{"compound": "Cs2KSb", "space_group": "Fm-3m", "method": "r2SCAN+rVV10", "density [g/cm³]": 3.88, "energy above competing phases [meV/atom]": 120, "cohesive energy [eV/atom]": 1.78}
{"compound": "Ni2VGa", "space_group": "Fm-3m", "method": "r2SCAN meta-GGA", "density [g/cm³]": 8.36, "cohesive energy [eV/atom]": 4.51, "states at Fermi level [per eV per atom]": 0.71}
{"compound": "Ni8 V1", "space_group": "I4/mmm", "method": "DFT (PBE)", "density [g/cm³]": 8.73, "energy above competing phases [meV/atom]": -12, "cohesive energy [eV/atom]": 4.95, "states at Fermi level [per eV per atom]": 1.32}
{"compound": "Ca1 Hf2 O6 Yb1", "space_group": "P21/m", "method": "r2SCAN meta-GGA", "density [g/cm³]": 8.71, "energy above competing phases [meV/atom]": 0, "cohesive energy [eV/atom]": 7.02}
{"compound": "Ba2 Mn1 O6 Sb1", "space_group": "R-3m", "method": "PBE+U", "density [g/cm³]": 6.03}
{"compound": "O3-type sodium ferrite", "method": "r2SCAN meta-GGA", "density [g/cm³]": 4.37, "energy above competing phases [meV/atom]": 53, "cohesive energy [eV/atom]": 4.60, "expt.": "NaFeO2 (phase not stated): density = 4.05 g/cm³"}
{"compound": "Al1 Li1 Rh2", "space_group": "Fm-3m", "method": "r2SCAN meta-GGA", "density [g/cm³]": 7.87, "energy above competing phases [meV/atom]": 29, "cohesive energy [eV/atom]": 4.70, "states at Fermi level [per eV per atom]": 0.49}
{"compound": "Cr5 Cs1 S4 Te4", "space_group": "C2/m", "method": "DFT (PBE)", "density [g/cm³]": 5.22, "energy above competing phases [meV/atom]": 14, "cohesive energy [eV/atom]": 3.65}
{"compound": "Cs1 Mn1 S3 Y1", "space_group": "Cmcm", "method": "r2SCAN+rVV10", "density [g/cm³]": 3.79, "energy above competing phases [meV/atom]": -2, "cohesive energy [eV/atom]": 4.81}
{"compound": "GdGa4", "space_group": "Imma", "method": "r2SCAN meta-GGA", "density [g/cm³]": 7.65, "energy above competing phases [meV/atom]": 37, "cohesive energy [eV/atom]": 3.51, "states at Fermi level [per eV per atom]": 0.35}
{"compound": "N4 Nb3 O2 Rb1", "space_group": "P-1", "method": "r2SCAN+rVV10", "density [g/cm³]": 4.95, "cohesive energy [eV/atom]": 6.24}
{"compound": "Ba1 Fe2 Ge2", "space_group": "I4/mmm", "method": "r2SCAN meta-GGA", "density [g/cm³]": 6.04, "cohesive energy [eV/atom]": 4.06, "states at Fermi level [per eV per atom]": 0.161}
{"compound": "Ag2 Mg1 Se4 Si1", "space_group": "I-42m", "method": "r2SCAN+rVV10", "density [g/cm³]": 4.89, "energy above competing phases [meV/atom]": 55, "cohesive energy [eV/atom]": 3.55}
{"compound": "O4 Pa1 Y1", "space_group": "P4/mmm", "method": "r2SCAN meta-GGA", "density [g/cm³]": 8.27, "energy above competing phases [meV/atom]": -155, "cohesive energy [eV/atom]": 7.66}
{"compound": "Co1 F4 Na1", "space_group": "P1", "method": "r2SCAN+U", "density [g/cm³]": 3.43, "energy above competing phases [meV/atom]": 56}
{"compound": "Ge1 O6 Te1 Tl2", "space_group": "R3", "method": "r2SCAN meta-GGA", "density [g/cm³]": 6.67, "cohesive energy [eV/atom]": 4.03}